Computed values

crystal  symmetry  case  method  remark  result
monoclinic ZrO₂  #14  Ge-Ge pair (GeZr–GeZr), charge 0, atom: Ge with 6 O at 1.87 to 2.28 Å, part of the defect  HSE06 ΔSCF on r2SCAN geometries  such values missed their lab check  Ge 2p core-level binding energy shift relative to substitutional Ge on the Zr site in charge state 0 -0.12 eV
SiO₂/strained-Si₀.₇₅Ge₀.₂₅(001) (in-plane lattice constant of Si)  -  Ge atom (bonded to 3 Si at 2.39 to 2.47 Å; 2.0 Å from the defect's centre; 6.6 Å into the Si0.75Ge0.25 from the interface) at a Ge vacancy (charge -1; spin moment 1 μB; 7.7 Å into the Si0.75Ge0.25 from the interface) in a stack  PBEsol ΔSCF on HSE06 geometries  atoms' shifts narrowly missed their lab check; one small model of the interface; the alloy is an ordered stand-in; the mean of any spin-split line  Ge 2p core-level shift (CLS) from the mean binding energy inside the Si₀.₇₅Ge₀.₂₅ in the absence of the defect -0.68 eV